DFT results

Crystal & Symmetry & System & Method & Result \\
\hline
SiAs & R3m & - & r2SCAN+rVV10 & total magnetic moment per atom 0.00 Bohr magnetons per atom \\
BiCdI2 & P-3m1 & temperature: 600, bands: hse06, carriers: electrons, doping: 19 & strained cells' levels (r2SCAN, without spin-orbit coupling) & deformation potential constant E1 for electrons 1.3 eV \\
LaSbSiO6 & P6322 & - & HSE & calculated Eg 5.83 eV \\
Cd4AsP3 & P21 & temperature: 600, bands: hse06, carriers: holes, doping: 19 & phonons at Γ and the response to a field (r2SCAN+rVV10) & static dielectric constant εs (AMSET input) 23.4; effective polar phonon energy 17 meV \\
Pd4S & P-421c & - & r²SCAN & mean interband contribution to Im ε between 800 and 2500 nm 39.7; ⟨σ_abs⟩/V over the 700–1350 nm band for a small sphere in H₂O 6.0 μm² per μm³; ⟨σ_abs⟩/V over the 400–700 nm band for a small sphere in H₂O 16.4 μm² per μm³ \\
Zr2Hf4Sc8ZnN15 & C2/m & - & r²SCAN & ΔHf -1.99 eV per atom \\
Be3ZnHgTe4 & P3m1 & temperature: 300 & Boltzmann equation in PET-MAD, on a structure that the potential relaxed and DFT didn't & MLIP-BTE fraction of phonon thermal conductivity arising from intermode tunneling at 300 K 0.54 %; 4-phonon scattering normalised by total scattering for heat-transporting modes at 300 K (phonon Boltzmann equation, MLFF) 9.9 %; phonon MFP at 50% of cumulative κL at 300 K from the Boltzmann transport equation with an MLIP 46.3 nm; aa component of the lattice thermal conductivity tensor at 300 K (phonon Boltzmann equation, ML interatomic potential) 11.02 W/mK; lattice thermal conductivity along the b axis at 300 K from the Boltzmann transport equation with a machine-learning potential 11.02 W/mK; c-axis κ_lat at 300 K from Boltzmann transport with a machine-learned force field 3.40 W/mK \\
RuCr2O6 & P42/mnm & - & r2SCAN+U & ρ 5.58 g/cm³; E_compound − E_competing phases -11 meV per atom; Fermi-level density of states 0.16 per eV per atom \\